First-principles data

Crystal, Symmetry, System, Method, Remark, Result
o-hafnium oxide, Pca21, "complex of substitutional silicon on the hafnium site and substitutional magnesium on the hafnium site, charge -3, spin 1/2, about C1 symmetry, nucleus: Hf with 7 O at 2.08 to 2.21 Å, 3.3 Å from the atom with the most spin", HSE06, the electron may be partly the host's own, integrated spin magnetization in the atom's Voronoi volume 0.005 electrons; atomic d spin population ρd (PAW sphere) 0.004 electrons
uncoated NiAl(110) substrate, -, "ordered monolayer of the thiol C6HF5S (R-SH → RS* + ½ H2, R = pentafluorophenyl), coverage 3.46 molecules nm⁻², 2 per surface cell", BEEF-vdW on rev-vdW-DF2 geometries, this kind of calculation missed its lab check; such changes were mostly too negative, coating-induced work function change 0.38 eV
anatase (titanium dioxide), -, "substitutional cobalt on the titanium site, charge -1, spin 2, about Cs symmetry, nucleus: Ti with 6 O at 1.87 to 2.00 Å, 3.78 Å from the atom with the most spin", PBEsol on HSE06 geometries, -, integrated spin magnetization in the atom's Voronoi volume 0.026 electrons
amorphous InGaZnO4 with a surface OH density of 6.9 nm⁻², -, "C atom (bonded to 2 H, N and C; one of 4 alike) of intact adsorbed Hf(NEtMe)4, θ = 0.43 nm⁻²", PBEsol ΔSCF on r²SCAN+rVV10 geometries, "not checked against measurements; one small patch, and a learned potential made the glass; the surface is metastable, as it has a lower form; at best metastable, as a reacted form is lower", "C 1s chemical shift referenced to the carbon atom bonded to 2 H, N and C in the free tetrakis(ethylmethylamido)hafnium molecule -0.64 eV"
fluorinated bixbyite In2O3(111) with 3.4 F/nm², -, "ligand transfer F* + Al(CH3)3 → CH3* + AlF(CH3)2, which hands CH3 to a top In atom (originally bonded to 3 O and 3 F; already with 2 CH3 in place of as many F; already 2.7 Å from its original site), 1.78 nm² supercell", transition-state theory on r²SCAN+rVV10, this method missed its lab check on barriers; a higher saddle may lie on the way; the products lie above the transition state; the reagent may bind far more strongly at the surface's O, "lg(k/s⁻¹) at 150 °C, reactant already adsorbed 1.8; lg(k/s⁻¹) at 250 °C, reactant already adsorbed 3.9; lg(k/s⁻¹) at 350 °C, reactant already adsorbed 5.3"
"gallium zinc oxide (amorphous, 2 Ga per 1 Zn)", -, "Ga atom (bonded to 5 O; 3.85 Å from the defect) at an O vacancy (charge 0; the missing O was bonded to 2 Ga and 1 Zn; nearest metals Ga at 1.4 Å, Ga at 1.5 Å, Zn at 2.1 Å, Zn at 3.1 Å and Ga at 3.1 Å)", HSE06 on r²SCAN geometries, such values missed their lab check; a learned potential made the glass, C_Q (e²qQ/h) of ⁷¹Ga 15.1 MHz
bare InN(10-10) surface, -, "neutral Sb atom on N's site, 1.61 nm² supercell", r²SCAN+rVV10, -, "Sb Bader charge, top atomic layer -0.46 e; Bader charge of the Sb atom in the second atomic layer -0.50 e; antimony Bader charge, fourth atomic layer -0.74 e; Bader charge of the Sb atom in the sixth atomic layer -0.75 e"
bare Co(0001) surface, -, "ordered monolayer of the sulfonic acid C6H6O3S (R-SO3H → RSO3* + ½ H2, R = phenyl), coverage 3.81 molecules nm⁻², 2 per surface cell", optB88-vdW on rev-vdW-DF2 geometries, not checked against measurements; uncertain by about 0.2 μB, Δμ_spin of the ferromagnetic slab (coated − uncoated) -0.1 μB per molecule